Calculations on monoclinic VNbRu2N4 in #8 (-1.2% biaxial strain in the (001) plane) with DFT (r2SCAN) yield a density of states within about 0.2 eV of the Fermi energy of 0.454 states/eV per atom, a strain energy of 3.942 meV per atom and a ⟨σ∥⟩ (tension positive) of -5.709 GPa.
With DFT-PBE, we obtain for tetragonal PbAlLa6 in #123 a density of states within about 0.2 eV of the Fermi energy of 1.440 states/eV per atom, a GH of 21.25 GPa, an E_Hill of 54.35 GPa, a C11 of 60.03 GPa, a C12 of 32.25 GPa and a C13 of 31.38 GPa.
Calculations on monoclinic NiPt3SiGe3 in #6 with DFT-PBE yield a density of states within about 0.2 eV of the Fermi energy of 0.291 states/eV per atom.
With WC, we obtain for tetragonal Nb2YKO6 in #123 a density of states within about 0.2 eV of the Fermi energy of 0.304 states/eV per atom.